Al3Au2AgY2Ca [Amm2] / DFT-r2SCAN / abs. cross section per particle volume (small sphere in water, 400–700 nm): 19 μm²/μm³ / abs. cross section per particle volume (small sphere in water, 700–1350 nm): 5.5 μm²/μm³
CuPt4Ba2As3 [P-4m2] / DFT-r2SCAN / abs. cross section per particle volume (small sphere in water, 400–700 nm): 18 μm²/μm³ / abs. cross section per particle volume (small sphere in water, 700–1350 nm): 8.5 μm²/μm³
Mg5Au3 [I4/mcm] / DFT-r2SCAN / abs. cross section per particle volume (small sphere in water, 400–700 nm): 11 μm²/μm³ / abs. cross section per particle volume (small sphere in water, 700–1350 nm): 2.5 μm²/μm³
PtAu2Sn4 [C2/m] / DFT-r2SCAN / abs. cross section per particle volume (small sphere in water, 400–700 nm): 12 μm²/μm³ / abs. cross section per particle volume (small sphere in water, 700–1350 nm): 3.4 μm²/μm³
La6AsP5 [C2/m] / r2SCAN+rVV10 / abs. cross section per particle volume (small sphere in water, 400–700 nm): 10 μm²/μm³ / abs. cross section per particle volume (small sphere in water, 700–1350 nm): 4.7 μm²/μm³
RuNi4Zr [F-43m] / DFT-r2SCAN / abs. cross section per particle volume (small sphere in water, 400–700 nm): 12 μm²/μm³ / abs. cross section per particle volume (small sphere in water, 700–1350 nm): 3.5 μm²/μm³
Zn3Cu2Pd2 [C2/m] / DFT-r2SCAN / abs. cross section per particle volume (small sphere in water, 400–700 nm): 30 μm²/μm³ / abs. cross section per particle volume (small sphere in water, 700–1350 nm): 2.9 μm²/μm³
La3Cu4Ga4 [Immm] / DFT-r2SCAN / abs. cross section per particle volume (small sphere in water, 400–700 nm): 25 μm²/μm³ / abs. cross section per particle volume (small sphere in water, 700–1350 nm): 6.1 μm²/μm³
ReTm2B6 [Pbam] / DFT-r2SCAN / abs. cross section per particle volume (small sphere in water, 400–700 nm): 10 μm²/μm³ / abs. cross section per particle volume (small sphere in water, 700–1350 nm): 5.9 μm²/μm³
Nb5CrRu4 [P4/mmm] / DFT-r2SCAN / abs. cross section per particle volume (small sphere in water, 400–700 nm): 8.3 μm²/μm³ / abs. cross section per particle volume (small sphere in water, 700–1350 nm): 3.5 μm²/μm³
GaZn2Sc [Cmcm] / DFT-r2SCAN / abs. cross section per particle volume (small sphere in water, 400–700 nm): 14 μm²/μm³ / abs. cross section per particle volume (small sphere in water, 700–1350 nm): 5.0 μm²/μm³
NiLa5Ge3 [P6_3/mcm] / DFT-r2SCAN / abs. cross section per particle volume (small sphere in water, 400–700 nm): 15 μm²/μm³ / abs. cross section per particle volume (small sphere in water, 700–1350 nm): 5.5 μm²/μm³
Bi2Cd [C2/m] / r2SCAN+rVV10 / abs. cross section per particle volume (small sphere in water, 400–700 nm): 9.5 μm²/μm³ / abs. cross section per particle volume (small sphere in water, 700–1350 nm): 2.3 μm²/μm³
Cu3Pd2Sc [C2/c] / DFT-r2SCAN / abs. cross section per particle volume (small sphere in water, 400–700 nm): 16 μm²/μm³ / abs. cross section per particle volume (small sphere in water, 700–1350 nm): 6.2 μm²/μm³
BaCuSb2 [Cmcm] / r2SCAN+rVV10 / abs. cross section per particle volume (small sphere in water, 400–700 nm): 17 μm²/μm³ / abs. cross section per particle volume (small sphere in water, 700–1350 nm): 7.7 μm²/μm³
PtMoSi [Pnma] / DFT-r2SCAN / abs. cross section per particle volume (small sphere in water, 400–700 nm): 12 μm²/μm³ / abs. cross section per particle volume (small sphere in water, 700–1350 nm): 4.4 μm²/μm³
Ga2ZnPdIr2Zr3 [Amm2] / DFT-r2SCAN / abs. cross section per particle volume (small sphere in water, 400–700 nm): 12 μm²/μm³ / abs. cross section per particle volume (small sphere in water, 700–1350 nm): 5.4 μm²/μm³
VFeCoSn [F-43m] / DFT-r2SCAN / abs. cross section per particle volume (small sphere in water, 400–700 nm): 12 μm²/μm³ / abs. cross section per particle volume (small sphere in water, 700–1350 nm): 3.6 μm²/μm³
SnGaIrCa [C2/m] / DFT-r2SCAN / abs. cross section per particle volume (small sphere in water, 400–700 nm): 19 μm²/μm³ / abs. cross section per particle volume (small sphere in water, 700–1350 nm): 6.4 μm²/μm³
Ba4Mg6F19 [I23] / DFT-r2SCAN / abs. cross section per particle volume (small sphere in water, 400–700 nm): 4.4 μm²/μm³ / abs. cross section per particle volume (small sphere in water, 700–1350 nm): 8.8 μm²/μm³
Sn4PtBa [Cmcm] / DFT-r2SCAN / abs. cross section per particle volume (small sphere in water, 400–700 nm): 16 μm²/μm³ / abs. cross section per particle volume (small sphere in water, 700–1350 nm): 4.2 μm²/μm³
La2Sc2Sn2O [I4/mmm] / DFT-r2SCAN / abs. cross section per particle volume (small sphere in water, 400–700 nm): 16 μm²/μm³ / abs. cross section per particle volume (small sphere in water, 700–1350 nm): 5.5 μm²/μm³
Zn2AuAg5 [Pbam] / DFT-r2SCAN / abs. cross section per particle volume (small sphere in water, 400–700 nm): 27 μm²/μm³ / abs. cross section per particle volume (small sphere in water, 700–1350 nm): 0.87 μm²/μm³
Ti2Rh5Ir [Pbam] / DFT-r2SCAN / abs. cross section per particle volume (small sphere in water, 400–700 nm): 6.3 μm²/μm³ / abs. cross section per particle volume (small sphere in water, 700–1350 nm): 3.1 μm²/μm³